BEEF-vdW on rescaled rev-vdW-DF2 geometries predicts that a layer of atomic N on the Si-terminated TaSi2(10-12) surface (4.9 N atoms/nm²) (remark: the same calculation in rev-vdW-DF2 missed its lab check on pure metals) has an average binding energy per N with μ_N = E(NH3, g) − (3/2) E(H2, g), negative if exothermic of -0.16 eV.